First-principles data

1. intermetallic MoMnIr$_{2}$ [#123], 193Ir nuclear gamma resonance (NGR) spectrum: r2SCAN δ$_{IS}$ (Ir, rel. to Ir metal) 0.98 mm/s
2. Ba$_{6}$IrF (barium iridium fluoride) [#148], 193Ir nuclear gamma resonance (NGR) spectrum: r2SCAN δ$_{IS}$ (Ir, rel. to Ir metal) 3.15 mm/s
3. ScIr2Al [P4/mmm], 193Ir Mössbauer spectrum: r2SCAN δ$_{IS}$ (Ir, rel. to Ir metal) 0.07 mm/s
4. intermetallic CaHfNbIr$_{2}$ [#119], 193Ir nuclear gamma resonance (NGR) spectrum: r2SCAN δ$_{IS}$ (Ir, rel. to Ir metal) 2.80 mm/s